First-principles data

HSE06 hybrid DFT predicts that a F atom occupying a C lattice site next to a Ge atom occupying a Si lattice site in 4H-carborundum (4H polytype, charge 0, spin 1/2, on the hexagonal site of Si and the quasi-cubic site of C, about C1 symmetry, nucleus: Si with 3 C at 1.83 to 1.85 Å and 1 Si at 2.65 Å, with the most spin) (remark: the isotropic part lacks core polarization) has a principal ²⁹Si hyperfine value (smallest in size) of -62.3 MHz, a principal ²⁹Si hyperfine value (middle in size) of -62.4 MHz and a principal ²⁹Si hyperfine value (largest in size) of -224 MHz.
transition-state theory on HSE06-D3(BJ)//r2SCAN+rVV10 predicts that the reaction N-H* + AlHMe2 → N-AlMe2* + H2 (first ligand exchange) on AlN(101̄0) surface terminated by one NH₂ per top-layer Al and one H per top-layer N (lateral cell area of 0.93 nm²) (remark: r2SCAN+rVV10 missed its lab check on barriers) has a log10 of the rate constant of crossing the barrier in s⁻¹ (from the adsorbed state, 100 °C) of 2.0, a log10 of the rate constant of crossing the barrier in s⁻¹ (from the adsorbed state, 200 °C) of 4.3, a log10 of the rate constant of crossing the barrier in s⁻¹ (from the adsorbed state, 300 °C) of 5.8 and a log10 of the rate constant of crossing the barrier in s⁻¹ (from the adsorbed state, 400 °C) of 6.9.
RPBE//rev-vdW-DF2 gives the reaction Hf(N(CH3)2)3Cp(NH)* + H* → Hf(N(CH3)2)2Cp(NH)* + HN(CH3)2* on Hf/N-terminated HfN(100) (remark: a much lower path may exist; only an estimate, as no saddle converged) an activation barrier from the separately adsorbed reactants of 1.89 eV.
harmonic transition-state theory on optB88-vdW//rev-vdW-DF2 predicts that hydrogen transfer from adsorbed SiHBr to the Si-terminated HfSi(210) surface (b < c < a setting) to form adsorbed SiBr (remark: the same calculation in rev-vdW-DF2 missed its lab check on barriers) has a log10 of the forward rate constant in s⁻¹ (200 °C) of 8.8, a log10 of the forward rate constant in s⁻¹ (300 °C) of 9.5, a log10 of the forward rate constant in s⁻¹ (400 °C) of 10.0 and a log10 of the backward rate constant in s⁻¹ (300 °C, per site at unit coverages) of 11.0.
r2SCAN meta-GGA gives Ge_Ga near the SiO₂/GaN polar-face interfaces (SiO₂/GaN interface 1, gallium-polar (0001) orientation of the GaN, 3.2 Å into the GaN) (remark: one site in one model; shallow levels aren't counted) a stable charge with the Fermi level at the VBM of GaN of 1 e and a stable charge with the Fermi level at the CBM of GaN of 0.00 e.
rev-vdW-DF2 gives Al(CH₃)₃ adsorbed on Mo(321) with an I precoverage of 5.4 nm⁻² (lateral cell area: 1.11 nm²) (remark: this method missed its lab check on clean surfaces; the layer rearranges into a higher form than its reference, and a lower one may exist; an adsorbed state may be short-lived) an adsorption energy (negative if bound) of -0.67 eV and a change in adsorption energy from the clean surface (positive if weaker) of 1.79 eV.
r2SCAN+rVV10 predicts that a wurtzite Zn₀.₆₇Mg₀.₃₃O(0001) capacitor with Ti-terminated TiB₂(0001) electrodes under short-circuit boundary conditions (8 cation planes thick, ordered alloy with zigzag chains of the rarer cation, AlB2-type TiB2 strained to fit the film, single domain, planes counted from the interface that the polarization points away from) (remark: not checked against measurements; the electrode is strained by up to 7.3%; an interface reacted) has a density of states at the Fermi level in cation plane 1 of 0.055 per eV per cation, a density of states at the Fermi level in cation plane 2 of 0.034 per eV per cation, a density of states at the Fermi level in cation plane 3 of 0.010 per eV per cation, a density of states at the Fermi level in cation plane 4 of 0.0025 per eV per cation, a density of states at the Fermi level in cation plane 5 of 0.00079 per eV per cation and a density of states at the Fermi level in cation plane 6 of 0.0044 per eV per cation.
r2SCAN meta-GGA gives an O atom (bonded to 2 Ga and 1 Zn; 2.62 Å from the defect) at an O vacancy holding two H (charge 0; as two H on metals; the missing O was bonded to 2 Ga and 1 Zn; nearest metals Ga at 1.8 Å, Ga at 2.4 Å, Zn at 2.6 Å, Ga at 3.0 Å and Ga at 3.6 Å) in amorphous In-Ga-Zn oxide (In:Ga:Zn = 1:4:1) (remark: such values missed their lab check; a learned potential made the glass; includes a lasting rearrangement of the glass) a quadrupole coupling C_Q of ¹⁷O of 5.54 MHz and a field-gradient asymmetry η of 0.36.